Simulation summary

free-standing (010) slab of polar orthorhombic (Pca21) Hf0.5Zr0.5O2 with 8 cation layers, polar axis c, Hf and Zr in alternate planes, with 2 H2O taken up on each face per 27 Å² cell by HSE06 on r2SCAN+rVV10 geometries (remark: not checked against measurements) => energy above the monoclinic bulk (space group P21/c), with H2O referenced to the free molecule at 0 K 60.5 meV per cation, total energy of the corresponding bulk phase relative to the bulk m-phase (P21/c) 66.5 meV per cation
a free-standing (001) film of 6 cation layers cut from antipolar orthorhombic (Pbca) HfO2, indexed on a 10.0 × 5.2 × 5.0 Å cell, with 2 H2O taken up on each face per 52 Å² cell by PBEsol on r2SCAN+rVV10 geometries (remark: not checked against measurements) => energy above the monoclinic bulk (space group P21/c), with H2O referenced to the free molecule at 0 K 237.7 meV per cation, total energy of the corresponding bulk phase relative to the bulk m-phase (P21/c) 42.3 meV per cation
free-standing (010) slab of polar orthorhombic (Pca21) ZrO2 with 8 cation layers, polar axis c, with 2 H2O taken up on each face per 27 Å² cell by one-shot HSE06 on r2SCAN+rVV10 orbitals and geometries (remark: not checked against measurements) => energy above the monoclinic bulk (space group P21/c), with H2O referenced to the free molecule at 0 K 51.6 meV per cation, total energy of the corresponding bulk phase relative to the bulk m-phase (P21/c) 62.4 meV per cation